With DFT (r2SCAN), we obtain for polar orthorhombic (Pca21) HfO2 with Y on 6.25% of the cation sites and V on 6.25% of the cation sites (stress-free, one quasi-random Hf28Y2V2O64 cell, lowest unconstrained path found for polarization reversal in 32 formula units) (remark: not checked against measurements; the saddle is unconfirmed) a switching barrier of 12.6 meV per formula unit.

With DFT (r2SCAN), we obtain for polar orthorhombic (Pca21) ZrO2 with La on 6.25% of the cation sites and compensating vacancies on 1.56% of the O sites ((001) film at -2% biaxial strain, one quasi-random Zr30La2O63 cell, lowest unconstrained path found for polarization reversal in 32 formula units) (remark: not checked against measurements) a switching barrier of 30.5 meV per formula unit.

With HSE06 on r2SCAN+rVV10 geometries, we obtain for Zn-doped polar orthorhombic ZrO2 (Pca2₁) with Zn on 3.12% of cation sites and charge-compensating vacancies on 1.56% of O sites ((111)-oriented film at 0% epitaxial strain, biaxial, one Zr31ZnO63 special quasirandom structure, uniform switching through the Pbcm phase, oxygen ions passing through the cation planes) (remark: not checked against measurements) a switching barrier of 156.0 meV per formula unit.

Calculations on wurtzite GaN with Mg on 6.25% of the cation sites and W on 2.08% of the cation sites (stress-free, one quasi-random Ga44Mg3WN48 cell, uniform polarization reversal through the layered hexagonal structure) with DFT (r2SCAN) (remark: not checked against measurements) yield a switching barrier of 419.9 meV per formula unit, an energy of the reversed state relative to the start, with the dopants left in place of -3.0 meV per formula unit and a spontaneous polarization (half the charge switched along c) of 131.8 μC/cm².

With HSE06 on r2SCAN+rVV10 geometries, we obtain for wurtzite-structure GaN containing 25 at.% strontium and 25 at.% hafnium relative to total cations (zero stress, one Ga24Sr12Hf12N48 SQS supercell, best unconstrained minimum-energy path found for switching 48 f.u.) (remark: not checked against measurements; the saddle is unconfirmed) a switching barrier of 36.9 meV per formula unit.

With HSE06 on r2SCAN+rVV10 geometries, we obtain for polar orthorhombic (Pca21) Hf0.5Zr0.5O2 with Sr on 3.12% of the cation sites and compensating vacancies on 1.56% of the O sites ((001) film at -3% biaxial strain, one quasi-random Zr16Hf15SrO63 cell, uniform polarization reversal with oxygen crossing the cation planes, through Pbcm) (remark: not checked against measurements) a switching barrier of 130.9 meV per formula unit.

Calculations on Tb-doped polar orthorhombic Hf0.5Zr0.5O2 (Pca2₁) with Tb on 6.25% of cation sites and charge-compensating vacancies on 1.56% of O sites (zero stress, single Hf15Zr15Tb2O63 SQS, homogeneous polarization switching via Pbcm, O ions crossing the cation planes) with DFT (PBEsol) (remark: not checked against measurements) yield a switching barrier of 145.9 meV per formula unit, an energy of the reversed state relative to the start, with the dopants left in place of 3.5 meV per formula unit and a spontaneous polarization (half the charge switched along c) of 66.2 μC/cm².

Calculations on Ba/W co-substituted Pca2₁ ZrO2 (Ba on 6.25% of cation sites, W on 6.25% of cation sites) (no applied stress, Zr28Ba2W2O64 quasirandom supercell (one configuration), homogeneous reversal via polar-spacer layer interchange) with DFT (LDA) (remark: not checked against measurements) yield a switching barrier of 17.6 meV per formula unit, an energy of the reversed state relative to the start, with the dopants left in place of -8.0 meV per formula unit and a spontaneous polarization (half the charge switched along c) of 54.2 μC/cm².